Computed values

At the r2SCAN meta-GGA level, a Ga atom (bonded to 4 O; 2.20 Å from the defect) at an O vacancy holding one H (charge +1; as H on metal; the missing O was bonded to 1 In, 1 Ga and 1 Zn; nearest metals Zn at 1.8 Å, Ga at 2.2 Å, In at 2.2 Å, Ga at 3.2 Å and Zn at 3.7 Å) in low-density amorphous InGaZnO4 (4.75 g/cm³) (remark: not checked against measurements; a learned potential made the glass; without the cell's charged background, about 0.2 eV higher per unit of positive charge; with the core hole its sign may differ) shows an initial-state Ga 1s core-level binding energy shift relative to the Ga average in the defect-free film of 0.69 eV and a ΔE_B(Ga 1s, initial state) with respect to the same site in the defect-free cell of 0.58 eV.